{"formula": "adsorbate-free W(110)", "case": "surface W atom (bonded to 10 W, and to F of the adsorbate; level with the adsorbate-free surface's top heavy atom; one of 3 alike) beside reacted HF (split into F (on W) and H (on W)), adsorbed at a surface density of 0.88 × 10¹⁴ per cm²", "xc": "r2SCAN+rVV10", "remark": "other products may be lower", "shortest W-W bond distance [angstrom]": 2.67, "length of the longest tungsten–tungsten bond [angstrom]": 3.20, "bond length between surface W and adsorbate F [angstrom]": 2.32}
{"formula": "Sr-doped tetragonal (P42/nmc) Hf0.5Zr0.5O2 with Sr on 6.25% of cation sites and compensating vacancies on 3.12% of O sites", "case": "coherent with the (111) plane of the polar phase at 0% biaxial strain, in its own most stable orientation, one SQS supercell (Hf15Zr15Sr2O62)", "xc": "LDA", "remark": "not checked against measurements; the tetragonal cell is distorted, and is tetragonal only on average", "calculated electronic band gap (counting any defect levels) [eV]": 3.9}
{"formula": "monoclinic HfO2", "sg": "P21/c", "case": "interstitial arsenic atom (As_i), ground-state configuration along the migration path", "xc": "PBEsol", "remark": "not checked against measurements", "minimum principal component of the elastic dipole tensor, charge state +3, Fermi level at the valence band maximum (positive for expansion) [eV]": 11.7, "second-largest principal value of the elastic dipole tensor Pij at q = +3 with the Fermi level at the valence band edge (positive sign for expansion) [eV]": 21.4, "highest principal component of the elastic dipole tensor, P_max (charge state +3, Fermi level at the valence band maximum, positive for expansion of the host) [eV]": 29.7}
{"formula": "CHNH/C54-TiSi2(111) (Si-terminated)", "xc": "optB88-vdW//rev-vdW-DF2", "remark": "the same calculation in rev-vdW-DF2 missed its lab check", "ΔEf (vs. CH4(g), NH3(g), H2(g)) [eV]": 0.97}
{"formula": "w-ZnO:Be with Be at 8.33% of cation sites", "case": "(0001) film, +1% biaxial strain, one Zn44Be4O48 SQS", "xc": "LDA", "remark": "not checked against measurements", "static dielectric tensor component ε11 = ε22 at constant strain (3 ∥ c)": 9.25, "clamped static relative permittivity along the c axis": 10.05}
{"formula": "monoclinic ordered Sc0.125Al0.875N", "sg": "Cm", "case": "arsenic on the nitrogen site (As_N), ordered alloy, Wyckoff position 2a, coordinated by 4 Al at an average distance of 1.94 Å", "xc": "r²SCAN", "nearest-neighbour distance dNN of As (neighbour: N), charge +6 [angstrom]": 1.85, "off-center distance of the As dopant, charge state +6 [angstrom]": 1.45, "nearest-neighbour distance dNN of As (neighbour: Al), charge +2 [angstrom]": 2.33, "off-center distance of the As dopant, charge state +2 [angstrom]": 0.15, "nearest-neighbour distance dNN of As (neighbour: Al), charge +1 [angstrom]": 2.31, "off-center distance of the As dopant, charge state +1 [angstrom]": 0.14}
{"formula": "the gas-phase reaction BH2(OMe) → BH + MeOH", "xc": "transition-state theory on ωB97M(2)//PBE0-D3(BJ)", "remark": "not checked against measurements; the saddle lies below the separated products", "common logarithm of the unimolecular rate coefficient in the high-pressure limit (s⁻¹), 200 °C": -38.1, "common logarithm of the unimolecular rate coefficient in the high-pressure limit (s⁻¹), 300 °C": -28.5, "common logarithm of the unimolecular rate coefficient in the high-pressure limit (s⁻¹), 400 °C": -22.1}
{"formula": "beta-SiC", "case": "barium on the carbon site (Ba_C), net charge +4 e", "xc": "HSE06 (partly with r2SCAN force constants) + T-matrix", "remark": "not checked against measurements; the defect's scattering is probably a little low; a weak resonance can come from the cell's size; from a small supercell, whose images affect the defect strongly", "resonance frequency for phonon scattering [THz]": 2.1}
{"formula": "oxygen interstitial in a-In2O3", "case": "site optimized at q = 0 to a peroxide unit, with In neighbors 2.13 and 2.21 Å from one O and 2.18 and 2.28 Å from the other", "xc": "HSE06", "remark": "a learned potential made the glass; not checked against measurements, and a related check on crystals missed; a single hole may be bound too weakly; one site in one model", "effective two-electron correlation energy (U_eff) [eV]": -0.96}
{"formula": "Zn/W co-doped rocksalt AlN with 6.25% Zn and 2.08% W on the cation sites", "case": "cell and ions relaxed to zero stress, single Al44Zn3WN48 SQS cell", "xc": "r2SCAN+rVV10", "mean atomic charge of Al from Bader analysis [e]": 2.54, "mean atomic charge of Zn from Bader analysis [e]": 1.22, "mean atomic charge of W from Bader analysis [e]": 2.68, "mean atomic charge of N from Bader analysis [e]": -2.46}
{"formula": "dried amorphous SiO2 surface exposing strained Si sites (free OH density 1.4 nm⁻²)", "case": "reaction [C6H6N]* + Ru(tmm)(CO)3 → [C6H6N]Ru(tmm)(CO)2* + CO (Ru(tmm)(CO)3 = tricarbonyl(trimethylenemethane)ruthenium) at a full inhibitor layer of aniline (bound by aniline → C6H6N* + H*; 1.4 per nm²), surface cell area 1.45 nm², p = 10 Pa", "xc": "transition-state theory on rev-vdW-DF2//r2SCAN+rVV10", "remark": "not checked against measurements; an unconfirmed saddle; one patch of a glass that a learned potential made; the slab has a lower form; with estimated vibrations", "log10 of the net turnover frequency in s⁻¹ at 150 °C, neglecting competing reactions": -16.7, "log10 of the net turnover frequency in s⁻¹ at 250 °C, neglecting competing reactions": -13.8, "log10 of the net turnover frequency in s⁻¹ at 350 °C, neglecting competing reactions": -11.7}
{"formula": "cubic Si", "sg": "Fd-3m", "case": "V dopant on the Si lattice site at the Shockley partial with 30° between its line and Burgers vector, Burgers vector 1/6⟨112⟩, line along ⟨110⟩, glide plane (111), core structure: glide set, with its core atoms paired along the line, one defect per 15.4 Å of line", "xc": "r²SCAN", "V nearest-neighbour distance at the dislocation core (q = -1) [angstrom]": 2.39, "net atomic charge of V at the dislocation core from Löwdin population analysis, charge state -1 [e]": 0.74, "local magnetic moment of V at the dislocation core, charge state -1 (Hirshfeld partitioning) [μ_B]": 1.97, "distance r from the core center, most stable site, charge state -1 [angstrom]": 3.2, "ΔV/V (Voronoi) of its most favorable site in the clean core (q = -1) [%]": 3.7}
{"formula": "Σ33 (441)[1-10] STGB in FCC Rh", "xc": "RPBE", "remark": "the same calculation in r2SCAN missed its lab check; a lower structure may exist; may depend on the cell's size", "grain boundary energy [J m⁻²]": 1.246}
{"formula": "amorphous InGaZnO_x (In/Ga/Zn molar ratio 1/2/1)", "case": "In atom (neighbours O at 2.01, 2.18, 2.25, 2.49 and 2.58 Å; H at 1.82 Å; nearest metal In at 3.04 Å; 1.82 Å from the defect) at an O vacancy holding two H (charge 0; as two H on metals; the missing O was bonded to 3 In; nearest metals In at 2.1 Å, In at 2.1 Å, In at 2.1 Å, Ga at 3.2 Å and Zn at 3.7 Å)", "xc": "LAK on r2SCAN geometries", "remark": "such values missed their lab check, which had only other elements; a learned potential made the glass", "quadrupole coupling constant C_Q of ¹¹⁵In [MHz]": -435, "EFG tensor asymmetry": 0.50}
{"formula": "tetragonal P4mm PbTiO3(001) ferroelectric capacitor with Pt(001) electrodes under short-circuit boundary conditions", "case": "21 cation planes thick, ending in PbO, fcc Pt strained to fit the film, abrupt single-domain model", "xc": "LDA on r2SCAN+rVV10 geometries", "remark": "the same calculation in HSE06 missed its lab check", "electron Schottky barrier height with polarization pointing away from the interface [eV]": 1.00, "electron barrier height for polarization directed toward the interface [eV]": 0.67, "φBp at the interface where P points from the electrode into the film [eV]": 0.63, "hole barrier height for polarization directed toward the interface [eV]": 0.96}
{"formula": "F-terminated amorphous Al2O3 (7.2 F nm⁻²)", "case": "Co atom (bonded to 7 C) of intact adsorbed CoCp(CO)2, adsorbed at a surface density of 0.90 × 10¹⁴ per cm²", "xc": "PBEsol ΔSCF on r2SCAN+rVV10 geometries", "remark": "not checked against measurements; one small patch, and a learned potential made the glass; the surface is metastable, as it has a lower form; a bond of the surface opens; less sure for a transition metal in a compound", "core-level Co 2p3/2 binding-energy shift (relative to Co bonded to 7 C in gaseous CoCp(CO)2) [eV]": 0.74}
{"formula": "the aqueous cleavage of the Si-O bond of Si(OH)3-OAl(OH)2(H2O) (a cluster model of a silicate of Al) by F⁻", "case": "3 further explicit waters, etchant at 1 mol/L, an alternative to the lowest path found, associative path", "xc": "LC-ωPBE-D3(BJ)/SMD//B3LYP-D4", "remark": "this method missed its lab check; the metal has fewer neighbors than in many solids, so may react far more easily than its film; the metal may hold too few waters; forms with a further bridge, which can be much lower, were left out", "overall free-energy barrier ΔG‡ (25 °C, largest climb from the reactants or any earlier minimum) [kJ mol⁻¹]": 70.5}
{"formula": "cubic Al3Sc", "sg": "Pm-3m", "case": "Cr substituting for Al at the (111) superlattice intrinsic stacking fault (SISF), R = 1/3[-1-12]", "xc": "r²SCAN", "remark": "not checked against measurements", "ΔE_seg (site adjacent to the fault plane, nearest position, negative = segregation favored) [eV]": -0.173, "change in fault energy per 1% of sites, estimated for a dilute random solid solution [mJ/m²]": -9.9}
{"formula": "gaseous CF2Cl", "case": "name: chlorodifluoromethyl radical", "xc": "r2SCAN-D4//ωB97X-D3(BJ)", "remark": "this method's mean absolute error is over its lab check's limit", "adiabatic electron affinity EA_ad [eV]": 1.88}
{"formula": "reaction COH* → OH* + C* on the Si-terminated tetragonal WSi2(112) surface", "xc": "harmonic transition-state theory on optB88-vdW//rev-vdW-DF2", "remark": "the same calculation in rev-vdW-DF2 missed its lab check on barriers; the surface itself rearranges", "decadic logarithm of the forward rate coefficient in s⁻¹ at 200 °C": 3.3, "decadic logarithm of the forward rate coefficient in s⁻¹ at 300 °C": 4.9, "decadic logarithm of the forward rate coefficient in s⁻¹ at 400 °C": 6.1, "300 °C reverse rate constant per site at unit coverages, log10(k/s⁻¹)": -5.9}
{"formula": "amorphous SiO2 on an amorphous InGaZnO4 substrate", "case": "O vacancy with added 2 H (charge +4; 0.8 Å into the amorphous SiO2 from the interface; nearest its centre are H at 1.4 Å, H at 1.6 Å and O at 1.8 Å) in a stack", "xc": "PBEsol on HSE06 geometries", "remark": "atoms' shifts narrowly missed their lab check; one small model of the interface; includes a wider rearrangement of the stack; the passivant doesn't stay bonded at the defect", "initial-state O 1s XPS shift produced by the defect at a single atomic site 2.6 Å from its center [eV]": 1.73, "initial-state Zn 2p XPS shift produced by the defect at a single atomic site 2.7 Å from its center [eV]": 1.17, "initial-state Si 2p XPS shift produced by the defect at a single atomic site 3.1 Å from its center [eV]": 1.61, "initial-state O 1s core-electron binding energy shift (ΔCEBE) induced by the defect on one atom lying 3.2 Å from its centre, the lower in value of 2 classes at that radius [eV]": 1.47, "change in O 1s binding energy on introducing the defect (initial-state model, single atom, higher in value of 2 kinds of site 3.2 Å from the defect centre) [eV]": 2.25, "initial-state O 1s XPS shift produced by the defect at a single atomic site 3.3 Å from its center [eV]": 1.60}
{"formula": "C2H5 adsorbed on Co(0001)", "xc": "r2SCAN+rVV10//rev-vdW-DF2", "remark": "the same calculation in rev-vdW-DF2 missed its lab check", "formation energy referenced to gas-phase CH4 and H2 [eV]": 0.92}
{"formula": "BO⁺ formation from gas-phase BOCl (e⁻ + BOCl → BO⁺ + Cl + 2e⁻)", "xc": "r2SCAN-D4//ωB97X-D3(BJ)", "remark": "not checked against measurements", "minimum energy thermochemically required for the reaction at 0 K [eV]": 18.36}
{"formula": "Hf (single atom) / free-standing pristine 1L 1H-WSe2", "xc": "r2SCAN+rVV10", "remark": "this method missed its lab check; the highest hop lies on one face, not in the crossing", "energy of the transition state for crossing the sheet, with the free atom as zero [eV]": -1.35, "transition-state energy of through-layer migration, bulk hafnium as reference [eV]": 5.33}
{"formula": "amorphous Si3N4 bearing 4.3 fluorine atoms and 4.3 NH groups per square nanometer", "case": "HfCl4 adsorbed, surface cell area 1.16 nm², p = 10 Pa", "xc": "transition-state theory on HSE06-D3(BJ)//r2SCAN+rVV10", "remark": "not checked against measurements; one patch of a glass that a learned potential made; the slab has a lower form", "base-10 logarithm of the equilibrium fractional coverage of the intact adsorbate at 250 °C, without reactions": -2.6}
{"formula": "indium zinc oxide (amorphous, 1 In per 1 Zn)", "case": "O atom (bonded to 3 In and 1 Zn; 2.71 Å from the defect) at interstitial H (charge -1; as H on metal; nearest metals In at 1.7 Å, In at 1.9 Å, In at 2.7 Å, In at 2.8 Å and In at 3.4 Å)", "xc": "r²SCAN", "remark": "not checked against measurements; a learned potential made the glass; usually not the lowest form at this charge; without the cell's charged background, about 0.2 eV higher per unit of positive charge; with the core hole its sign may differ", "O 1s binding energy shift in the initial-state approximation, relative to the O mean in the pristine film [eV]": 0.14, "initial-state chemical shift of the O 1s XPS binding energy from the same atom's defect-free value [eV]": 0.13}
{"formula": "germanium (100)-(2×1) with a single chlorine on each dimer atom", "case": "etch step (*Ge)2GeCl2 + Cl(g) → (*Ge)GeCl3 + *Ge• (Cl• breaking the Ge-Ge back bond; once the site has reacted with 1 Cl2), 1.28 nm² surface cell", "xc": "transition-state theory on RPBE//r2SCAN+rVV10", "remark": "r2SCAN+rVV10 missed its lab check on barriers; includes the strain of a crowded layer; semilocal DFT tends to lower or remove radicals' barriers; the path was followed in a higher electronic state; without the halogen atom's spin-orbit coupling", "log10 of the reaction rate per free site (s⁻¹) from the gas at 1 Torr and 25 °C": -1.2, "log10 of the reaction rate per free site (s⁻¹) from the gas at 1 Torr and 250 °C": 0.8, "log10 of the reaction rate per free site (s⁻¹) from the gas at 1 Torr and 600 °C": 2.0}
{"formula": "amorphous InGaZnO4 (cooled at 270 K/ps)", "case": "Ga atom (bonded to 5 O at 1.83 to 2.09 Å), defect-free, quenched sample 3", "xc": "HSE06 on r2SCAN geometries", "remark": "such values missed their lab check; a learned potential made the glass", "⁷¹Ga quadrupole coupling C_Q (eQV_zz/h) [MHz]": -18.5}
{"formula": "HBr on the hydroxylated (-111) facet of monoclinic-phase ZrO2 bearing 4.5 bridging OH nm⁻²", "case": "adsorbed as the whole molecule, 0.75 per square nanometre", "xc": "r2SCAN+rVV10", "remark": "at best metastable, as a reacted form is lower in r2SCAN+rVV10", "Bader charge on the adsorbate (net, positive for electron loss) [e]": 0.03, "vacuum energy level shift on adsorption [eV]": -0.19}
{"formula": "aqueous Si–N cleavage in a silicon nitride cluster model (ring Si(OH)2NH(SiH2NH), site Si(OH)2-NH, etchant HF)", "case": "3 more waters included explicitly, 1 mol dm⁻³ etchant, proceeds directly with no adduct", "xc": "B3LYP-D4/C-PCM", "remark": "this method missed its lab check; ωB97M-V's Si-N barriers are far below those from measured etch rates", "increase in Gibbs energy at 25 °C across the pair of points setting the barrier in ωB97M-V [kJ mol⁻¹]": 52.8}
{"formula": "GaP", "case": "tungsten on the gallium site (W_Ga), lowest-energy configuration for each charge state", "xc": "DD-r2SCAN", "remark": "not checked against measurements", "charge-state -1 relaxation volume, Fermi level pinned to the valence band edge [Å³]": 1.5, "defect relaxation volume in charge state -1 at EF = E_CBM [Å³]": 4.3, "slope of defect formation energy vs. (001) biaxial tensile strain, charge state -1, Fermi level at VBM [meV/%]": -10, "strain derivative of the defect formation energy under uniaxial tension along [110], charge state -1, Fermi level at the VBM [meV/%]": -5}
{"formula": "w-Al0.67Sc0.33N:Lu with Lu at 12.5% of cation sites", "case": "cell and ions relaxed to zero stress, single Al26Sc16Lu6N48 SQS cell", "xc": "HSE06", "remark": "the same calculation in r2SCAN+rVV10 missed its lab check", "kt^2 [%]": 28.0}